DFT results

•Si≡(Ge,O,Si) dangling bond near the interface of the HfO2/SiO2/Si0.75Ge0.25(001) stack with the Si0.75Ge0.25 strained to Si, 0.6 Å into the Si0.75Ge0.25 from interface 1, the upper (001) face of Si0.75Ge0.25 against SiO2, total charge 0, reaction: Si-H + NH3 → Si-NH2 + H2 by HSE06 hybrid DFT (remark: one path at one site in one model; an end point may not be fully relaxed; the path dips below its end; the products have a lower arrangement; not checked against measurements) => energy of the final state with respect to the neutral passivated site alone and a free NH3 molecule 1.03 eV
SiO2 on Si(001), Si dangling bond (backed by three Si, a model of the Pb1 centre) near the interface, 0.6 Å into the Si from interface 2, total charge 0, reaction: Si-H + NH3 → Si-NH2 + H2 by HSE06 hybrid DFT (remark: one path at one site in one model; an end point may not be fully relaxed; not checked against measurements) => energy of the final state with respect to the neutral passivated site alone and a free NH3 molecule 0.44 eV
Si DB with N_2O backbonding near the Si4O5N2/Si(001) interface, 1.9 Å into the amorphous Si4O5N2 from interface 1, total charge 0, reaction: Si-H + NH3 → Si-NH2 + H2 by HSE06 hybrid DFT (remark: one path at one site in one model; an end point may not be fully relaxed; not checked against measurements) => energy of the final state with respect to the neutral passivated site alone and a free NH3 molecule -0.14 eV